DFT results

Calculations on a (100)-oriented film of ZrO₂ (zirconium dioxide) (thickness ≈ 9 Å, Ti substituted for the outermost Zr) with PBEsol yield a mean distance to the nearest neighbour of 1.970 Å, a height between the outermost atoms of 7.123 Å and a distance from a replaced site to the nearest atom of the rest of the film of 1.855 Å.

With PBEsol, we obtain for the Pb₄Se₅Sn(010) surface (space group R3̄m) (4.3 Å thick film) a mean distance to the nearest neighbour of 2.791 Å, a distance between the film's outermost nuclei of 2.011 Å and a shortest distance between two atoms of 2.723 Å.

Calculations on the (100) surface of Na2HgO2 (space group I4/mmm) (3.5 Å film) with PBE yield a mean distance to the nearest neighbour of 2.064 Å, a distance between the film's outermost nuclei of 2.272 Å and a shortest distance between two atoms of 1.985 Å.

Calculations on the GeNiPtSi(010) surface (space group P2₁/m) (7.1 Å thick film) with r2SCAN yield a mean distance to the nearest neighbour of 2.310 Å, a distance between the film's outermost nuclei of 5.654 Å and a shortest distance between two atoms of 2.239 Å.

Calculations on the (10-10) surface of Pd5Ni (space group P-3m1) (4.8 Å film) with PBE yield a mean distance to the nearest neighbour of 2.577 Å, a distance between the film's outermost nuclei of 3.726 Å and a shortest distance between two atoms of 2.391 Å.

Calculations on the NaTl-type CdLi(111) surface (space group Fd3̄m) (7.8 Å thick film) with PBE yield a mean distance to the nearest neighbour of 2.778 Å, a distance between the film's outermost nuclei of 6.468 Å and a shortest distance between two atoms of 2.717 Å.

With r2SCAN, we obtain for the AlAs₂Ga₂Sb(112̄0) surface (space group P3m1) (10.3 Å thick film) a mean distance to the nearest neighbour of 2.473 Å, a distance between the film's outermost nuclei of 9.214 Å and a shortest distance between two atoms of 2.414 Å.

Calculations on a (101̄0)-oriented film of ZrS (zirconium monosulfide) (thickness ≈ 12 Å, Se substituted for the outermost S) with PBEsol yield a mean distance to the nearest neighbour of 2.574 Å, a height between the outermost atoms of 11.16 Å and a distance from a replaced site to the nearest atom of the rest of the film of 2.716 Å.

Calculations on the KLa₂RbTe₄(010) surface (space group C2/m) (4.7 Å thick film) with PBE yield a mean distance to the nearest neighbour of 3.205 Å, a distance between the film's outermost nuclei of 2.877 Å and a shortest distance between two atoms of 3.068 Å.

With PBEsol, we obtain for the AlGaS₃(010) surface (space group Cm) (3.6 Å thick film) a mean distance to the nearest neighbour of 2.226 Å, a distance between the film's outermost nuclei of 3.366 Å and a shortest distance between two atoms of 2.186 Å.

Calculations on a 2D slab of Br₄Fe₃I₄Ni with PBEsol yield a mean distance to the nearest neighbour of 2.620 Å, a height between the outermost atoms of 3.124 Å, a lattice constant a of 7.594 Å, a mean distance from Ni to its 6 nearest neighbours of 2.625 Å and a mean distance from Fe to its 6 nearest neighbours of 2.677 Å.

Calculations on the ordered W₀.₅Mo₀.₅Si₂(010) surface (space group Pmmn) (15.7 Å thick film) with PBE yield a mean distance to the nearest neighbour of 2.576 Å, a distance between the film's outermost nuclei of 14.25 Å and a shortest distance between two atoms of 2.527 Å.

With PBE+D3(BJ), we obtain for a 2D slab of β-indium monoselenide (1 ML) a mean distance to the nearest neighbour of 2.662 Å, a height between the outermost atoms of 5.391 Å and a lattice constant a of 4.027 Å.

Calculations on the C₃GeSi₃Sn(112̄0) surface (space group P3m1) (8.5 Å thick film) with PBE yield a mean distance to the nearest neighbour of 1.959 Å, a distance between the film's outermost nuclei of 8.395 Å and a shortest distance between two atoms of 1.774 Å.

Calculations on the double perovskite BYNO(110) surface (11.9 Å thick film) with r2SCAN yield a mean distance to the nearest neighbour of 2.156 Å, a distance between the film's outermost nuclei of 11.36 Å and a shortest distance between two atoms of 1.833 Å.

Calculations on the perovskite lanthanum lutetium oxide(001) surface (11.6 Å thick film) with PBE yield a mean distance to the nearest neighbour of 2.212 Å, a distance between the film's outermost nuclei of 10.32 Å and a shortest distance between two atoms of 2.080 Å.